DFT results

Compound & Symmetry & System & Theory & Remark & Result \\
\hline
intermediate in the aqueous cleavage of the Si-N bond of Si(OH)-NH at a corner of the cage Si4(NH)6, whose other corners bear H (a cluster model of silicon nitride) by acid hydrolysis with H3O⁺ & - & 3 further explicit waters, etchant at 1 mol/L, associative path; at this point: adduct & ωB97M-V/SMD//B3LYP-D4 & - & Si-N Wiberg bond order (bond to the leaving group) 0.40; intrinsic atomic orbital charge on the central Si 1.77 e; intrinsic atomic orbital charge on the leaving N -0.95 e \\
IGZO & No. 10 & oxygen vacancy adjacent to tin on the indium site, In and O sites in an ordered cation arrangement, the In site with 6 O neighbours (mean distance 2.19 Å), the O site with 3 In + 1 Zn (mean distance 2.12 Å), net moment of 1 μB in charge state +2 and 0 μB in charge state +1 & HSE & one charge is never the lowest (negative U); the pair isn't bound at some charges; such energies were too low in their lab check & vertical emission energy if radiative (electron capture at charge +2) 0.16 eV; vertical photoionization energy (electron release from charge +1) 2.11 eV; vertical emission energy if radiative (hole capture at charge +1) 0.91 eV; vertical photoionization energy (hole release from charge +2) 2.86 eV \\
gas-phase reaction MoO2F2 → MoOF2 + O & - & - & a collision-limit estimate on ωB97M-V//PBE0-D3(BJ) & not checked against measurements & log10 of an upper bound on the high-pressure rate constant in s⁻¹ (200 °C) -47.1; log10 of an upper bound on the high-pressure rate constant in s⁻¹ (300 °C) -35.7; log10 of an upper bound on the high-pressure rate constant in s⁻¹ (400 °C) -27.7 \\
(2×1) Si0.5Ge0.5(100) with one hydrogen atom chemisorbed on each atom of the surface dimers & - & etch step (*GeH)(*Si)2SiH + HCl(g) → (*GeH)(*Si)SiHCl + *SiH (HCl breaking the Si-Si back bond), attack on the 2.36 Å bond of Si, initial distances to H, Si, Si and Ge of 1.49, 2.35, 2.36 and 2.46 Å respectively, 1.22 nm² slab cell & rev-vdW-DF2//r²SCAN+rVV10 & not checked against measurements; one random arrangement of the alloy & adsorption energy before reaction (negative if bound) -0.18 eV; reaction energy (from the separated reactants to the product) -0.31 eV \\
a-In–Ga–Zn–O with cation ratio In:Ga:Zn = 10:1:1 & - & O atom (bonded to 3 In; 3.03 Å from the defect) at an O vacancy (charge 0; the missing O was bonded to 3 In; nearest metals In at 1.9 Å, In at 2.0 Å, In at 2.3 Å, In at 3.5 Å and In at 3.8 Å) & r²SCAN & not checked against measurements; a learned potential made the glass; it may ionize in a larger cell; with the core hole its sign may differ & initial-state O 1s binding-energy shift (relative to its element's mean in the defect-free film) 0.03 eV; initial-state O 1s binding-energy shift (relative to the same atom without the defect) 0.01 eV \\
gas-phase DEA reaction In(O)H + e⁻ → InH + O⁻ & - & - & r²SCAN-D4//ωB97X-D3(BJ) & not checked against measurements & thermochemical threshold energy at 0 K 2.10 eV \\
gas-phase reaction Ru(iPr-fmd)2 → Ru(iPr-fmd) + iPr-fmd & - & iPr-fmd: N,N'-diisopropylformamidinato & a collision-limit estimate on ωB97M(2)//PBE0-D3(BJ) & not checked against measurements; a ground state's spin is unsure & log10 of an upper bound on the high-pressure rate constant in s⁻¹ (200 °C) -28.0; log10 of an upper bound on the high-pressure rate constant in s⁻¹ (300 °C) -19.3; log10 of an upper bound on the high-pressure rate constant in s⁻¹ (400 °C) -13.1 \\
Cl in place of one Si atom 5.4 Å below the Sc-terminated ScSi(010) surface & - & axes c < a < b & rev-vdW-DF2 & this method missed its lab check on pure metals; run without spin, though it may be magnetic & substitution energy (Cl taken from gaseous HCl minus ½ H2, Si returned to solid Si) 0.87 eV \\
clean α-Al2O3(0001) & - & F atom (bonded to W; one of 4 alike) of intact adsorbed WF6, surface coverage 0.73 nm⁻² & PBEsol ΔSCF on r²SCAN+rVV10 geometries & its lab check passed, but had no case like this; partly dissociated, with a bond stretched by over 18%; at best metastable, as a reacted form is lower; a bond of the surface opens; less sure, as electrons probably drifted into a level that the hole pulls down & core-level F 1s binding energy (from the vacuum level of the adsorbate-free surface, calibrated to one measured line) 690.60 eV \\
rutile germanium dioxide & No. 136 & germanium vacancy, charge 0, spin 1, about Cs symmetry, nucleus: O with 2 Ge at 1.78 Å, 2.21 Å from the atom with the most spin, mean of 2 alike & HSE & a lower, rearranged state exists; the state is in doubt; the ground state is unsure & net p spin on the atom (in its PAW sphere) 0.071 electrons \\
a-In–Ga–Zn–O with cation ratio In:Ga:Zn = 3:1:1 & - & O atom (bonded to 4 In; 3.32 Å from the defect) at an O vacancy holding one H (charge -1; as H on metal; the missing O was bonded to 2 In and 1 Ga; nearest metals Ga at 1.9 Å, In at 2.2 Å, In at 2.5 Å, In at 3.5 Å and In at 3.7 Å) & LAK on r²SCAN geometries & such values missed their lab check; a learned potential made the glass; it may ionize in a larger cell; metals trap two of the electrons, and in HSE06 such forms are almost never as stable as charge +1 & quadrupole coupling C_Q of ¹⁷O 2.38 MHz \\
the gas-phase addition MoO2Br2 + SiH4 → MoO(SiH3)(OH)Br2 & - & - & transition-state theory with Eckart tunneling on PW6B95-D3(BJ)//ωB97X-D3(BJ) & not checked against measurements; may be far slower at low pressure & log10 of the rate constant in cm³ molecule⁻¹ s⁻¹ (100 °C, high-pressure limit) -36.3; log10 of the rate constant in cm³ molecule⁻¹ s⁻¹ (200 °C, high-pressure limit) -31.6; log10 of the rate constant in cm³ molecule⁻¹ s⁻¹ (300 °C, high-pressure limit) -28.4; log10 of the rate constant in cm³ molecule⁻¹ s⁻¹ (400 °C, high-pressure limit) -26.0 \\
Si2N2O glass & - & reaction Si-O + NH3 → Si-NH2 + H-O of one molecule with one Si-O bond, one site selected for low final-state energy, d(Si–O) = 1.67 Å, ∠Si–O–Si = 89°, attacked Si with 2 O and 2 N neighbors, leaving O with 2 Si & PBE0-D3(BJ) on r²SCAN+rVV10 geometries & a learned potential made the glass; a higher saddle may lie on the way & calculated gap of the cell at Γ (at the transition state) 4.98 eV \\
the reaction Ir(acac)(CO)2(g) + Al(C2H5)3(g) → IrAl(s) + CH3C(O)CHCCH2(g) + 3 C2H4(g) + 2 CO(g) + H2(g) + H2O(g) & - & acac: acetylacetonate & rev-vdW-DF2 & this method missed its lab check, putting depositions too far uphill & electronic reaction energy 3.84 eV; reaction free energy with each gas at 1 bar (200 °C) -0.81 eV; reaction free energy with each gas at 1 bar (300 °C) -1.66 eV; reaction free energy with each gas at 1 bar (400 °C) -2.50 eV \\
methylated amorphous SiO2 (a model of SiOCH), with 2.8 Si-CH3 and 1.4 OH per nm² & - & reaction O-H* + Ru(EtCp)(NC4H4) → O-Ru(EtCp)* + pyrrole (Ru(EtCp)(NC4H4) = (ethylcyclopentadienyl)(pyrrolyl)ruthenium) at a full inhibitor layer of bis(dimethylamino)dimethylsilane (bound by SiMe2(NMe2)2 + H* → SiC4H12N* + C2H7N; 0.7 per nm²), 1.45 nm² cell & HSE06-D3(BJ)//r²SCAN+rVV10 & not checked against measurements; from a constrained structure, not a true saddle; one patch of a glass that a learned potential made; the slab may have a lower form; the true top may be higher & transition-state energy (relative to the separated reactants) 0.50 eV; activation barrier (from the adsorbed state) 1.30 eV; shift of the transition-state energy by the inhibitor (inhibited less uninhibited surface, each at its best site) 0.28 eV \\
bare Cu(111) & - & ordered monolayer of the phosphonic acid C6H7O3P (R-PO(OH)2 → RPO3* + H2, R = phenyl), 4.55 molecules per nm², 2 per cell & rev-vdW-DF2 & this kind of calculation missed its lab check & monolayer thickness (from the uncoated surface's top atom to the molecules', not counting H) 6.9 Å \\